Calculated properties

We ran MACE-MPA-0 (machine-learned potential) on tetragonal MoRuN (molybdenum ruthenium nitride) (I-4m2) and found that its energy of formation is 0.0 eV per atom.
When monoclinic Sn2Si4C3Ge3 (Cm) ((010)-plane biaxial strain: +2.4%) is calculated with SCAN, the density of states within about 0.4 eV of the Fermi level is 0.180 states/eV per atom.
When trigonal cadmium phosphide (P-3m1) is calculated with DFT-LDA, the density of states within about 0.2 eV of the Fermi level is 0.220 states/eV per atom.
When trigonal B2NAs (P-3m1) is calculated with rev-vdW-DF2, the energy of formation is 1.3 eV per atom.